Computed values

Ga3Al2P3Sb2 (space group #160) by PET-OMAD-S (machine-learned potential) -> volume 23 Å³ per atom
In5As4Sb (space group R3m), -1.5% uniaxial strain along [11-20] by HSE06 -> volume 30 Å³ per atom
MgHfCu4 (space group #216) by r2SCAN -> volume 14 Å³ per atom
BaMnGa2Ge (space group #123), +2.4% biaxial strain in the (100) plane by HSE06 -> volume 21 Å³ per atom
Ni3Zn3Si (space group R-3m) by PBEsol -> volume 12 Å³ per atom
SrPtO3 (space group Cmcm) by HSE06 -> volume 12 Å³ per atom
SnSi7 (space group R3), +4.5% biaxial strain in the (0001) plane by PBEsol -> volume 20 Å³ per atom
SrMgCu2As2 (space group #164) by HSE06 -> volume 19 Å³ per atom
InAlN2 (space group R-3m), at 12 GPa by PBEsol+D3(BJ) -> volume 10 Å³ per atom
VPd (space group #51), +1.5% uniaxial strain along [100] by HSE12 -> volume 14 Å³ per atom
Ta3V2W (space group Cmmm) by r2SCAN+SOC -> volume 16 Å³ per atom
La6MoO12 (space group #148), -0.75% biaxial strain in the (10-10) plane by r2SCAN -> volume 16 Å³ per atom